DFT results

Calculations on a Si atom (in SiH3; bonded to 3 H, and to Cl of the surface) of reacted Si2H6 (split into ClH3Si (with Cl from the slab, with no bond to the surface) and SiH3 (on Si)) on chlorine-passivated Si(100)-2×1 surface with a single Cl on every dimer atom (surface concentration Γ = 0.85 nm⁻²) with HSE06 ΔSCF on r²SCAN+rVV10 geometries (remark: its lab check passed, but had no case like this; other products may be lower) yield a core-level Si 2p3/2 binding energy (from the vacuum level of the adsorbate-free surface, calibrated to one measured line) of 106.83 eV and a core-level Si 2p3/2 binding-energy shift (relative to the substrate's own line) of 1.76 eV.

With HSE06 ΔSCF on r²SCAN+rVV10 geometries, we obtain for a Si atom (in a molecule with no bond to the surface; bonded to N and 3 C; one of 2 alike) of intact adsorbed SiMe3(NHSiMe3) on amorphous SiO2 bearing 4.1 OH groups per square nanometer (surface concentration Γ = 0.69 nm⁻²) (remark: its lab check passed, but had no case like this; one small patch, and a learned potential made the glass; the surface is metastable, as it has a lower form) a core-level Si 2p3/2 binding energy (from the vacuum level of the adsorbate-free surface, calibrated to one measured line) of 105.77 eV and a core-level Si 2p3/2 binding-energy shift (relative to the substrate's own line) of -3.15 eV.